Calculated properties

crystal & symmetry & system & method & remark & total spin magnetic moment of the cell [μB] & max. atomic spin moment m$_{s}$ [μB] \\
\hline
GaAl$_{3}$O$_{6}$ & R3 & neutral gallium vacancy defect ($\mathrm{Vac_{Ga}}$), 40-atom cell & DFT (PBEsol) & - & 3 & 0.393 \\
3C-silicon carbide & - & neutral interstitial lithium ($\mathrm{Li_{i}}$), 32-atom cell & DFT (PBE) & doubtful: the moment doesn't fit the electron count, so bands are partly filled on this k-mesh & 0.777 & 0.011 \\